{"compound": "freestanding (110)-oriented HfO₂ thin film 8 cation layers thick, cut from the ferroelectric orthorhombic Pca2_1 phase", "system": "polar axis c, at -1.5% biaxial strain, bare", "method": "r²SCAN+rVV10", "remark": "not checked against measurements", "normal stress along the film's 4.96 Å in-plane cell edge for bulk material under identical strain (compression negative) [GPa]": -7.01, "bulk in-plane stress normal to the 4.96 Å cell axis at the film's strain (negative if compressive) [GPa]": -7.79, "magnitude of the in-plane shear component of the bulk stress tensor at the same strain (x along the 4.96 Å cell vector) [GPa]": 0.02, "surface excess stress parallel to the cell edge of length 4.96 Å (positive values indicate tension) [N/m]": -2.96, "surface stress perpendicular to the 4.96 Å cell edge (tensile positive) [N/m]": 0.90, "magnitude of the surface shear stress along the 4.96 Å cell edge [N/m]": 0.01}